YAl3O6 (C2/m) (-1.2% biaxial strain in the (001) plane) was studied in vdW-DF-cx, where its mean electron mass equals 0.41 electron masses.

An atomically thin sheet of Hf2TeSeS2 (+1.5% biaxial strain in its plane) was studied in DFT-r2SCAN, where its mean electron mass equals 0.46 electron masses.

Within revPBE, In3GaAl2N6 (Cm, #8) is found to have a mean electron mass of 0.13 electron masses.

Ba2PbSn3O9 (P4/mmm, #123) (at 2.5 GPa) was studied in DFT-r2SCAN, where its mean electron mass equals 0.24 electron masses.

Within DFT-PBE, wurtzite ZnSe (P63mc, #186) is found to have a mean electron mass of 0.09 electron masses. In the lab, ZnSe (F-43m) shows an electron mass of 0.16 m_e (zone-centre band edge, estimated for 0 K).

Si2GeO6 (C222, #21) was studied in WC, where its mean electron mass equals 0.68 electron masses.

CSiO4 (P-6m2, #187) was studied in r2SCAN+D3(BJ), where its mean electron mass equals 0.69 electron masses.

Within DFT-PBEsol, Sc2ZnSnO6 (P-6m2, #187) is found to have a mean electron mass of 0.45 electron masses.

Within GLLB-SC, alpha-Ga4GeO8 (C2/m) is found to have a mean electron mass of 0.31 electron masses.

ZrTi3O8 (Immm, #71) (+2% biaxial strain in the (001) plane) was studied in GFN1-xTB (tight binding) (remark: doubtful), where its mean electron mass equals 1.60 electron masses.

KScHf2O6 (Pmm2, #25) (on the lattice of KScTi2O6) was studied in DFT-PBEsol, where its mean electron mass equals 0.73 electron masses.

Within TPSS, CsAlS2 (Fd-3m) is found to have a mean electron mass of 0.36 electron masses.